* alpha-GaN, Cr-on-Ga substitution, charge +1, spin 1, about C3v symmetry, nucleus: Ga with 4 N at 1.93 to 2.00 Å, 3.18 Å from the atom with the most spin, mean of 3 alike: HSE06 (remark: the isotropic part lacks core polarization) smallest-magnitude principal value of the ⁶⁹Ga hyperfine tensor 24.6 MHz, ⁶⁹Ga principal hyperfine coupling constant (second largest in magnitude) 24.7 MHz, ⁶⁹Ga A-tensor eigenvalue of largest magnitude 30.1 MHz